Simulation summary

According to r2SCAN+U, KFeIO6 (P312, no. 149) has a density of 3.90 g/cm³ and an energy above competing phases of 41 meV/atom.